{"formula": "Mn at the coincidence interface of Mo(001) with TiN(001)", "case": "most stable site, one solute atom per 0.79 nm², matched at 8:9 surface cells, rotated by 45°, TiN strained by -0.7% and -0.7%", "xc": "r2SCAN", "remark": "an idealized interface, with no sites tried inside the TiN", "shortest Mn-Ti distance from the solute [angstrom]": 2.49, "shortest Mn-Mo distance from the solute [angstrom]": 2.58, "Bader charge on the Mn solute atom [e]": -0.28, "Hirshfeld-projected local moment on the Mn impurity atom [μB]": 2.69, "Voronoi volume VV of solute Mn [Å³]": 14.7}